[r2SCAN] sodium octafluorotantalate (C2/c), pressurized to 4 GPa: longest distance from Ta to its first shell of neighbours = 2.045 Å, change in volume = -6.265 %
[HSE06] Pd2InPb3 (Fmm2): bulk modulus = 74 GPa